Q: What does r2SCAN+U give for SrLaTaVO$_{6}$ (Pc)?
A: The bulk modulus is 155 GPa.

Q: What does PBEsol give for Ti2BS (R-3m)?
A: The bulk modulus is 161 GPa.